First-principles data

[r²SCAN molecular dynamics] Si2N2O, recoil event initiated on the oxygen sublattice, sinoite structure, axes c < b < a, bonded to 2 Si, 200-atom cell at 0 K, kicked along [-0.15 1 0.99], 64° from pointing at a bonded neighbour, on a line that passes 0.7 Å from the O atom 3.3 Å ahead (remark: this method missed its lab check in oxides; from the kinematics of one head-on collision with a free atom): E_min of Xe ions to transfer Ed (any surviving defect) = 38.7 eV, knock-on threshold Eth (incident electron energy, any stable defect) = 99.7 keV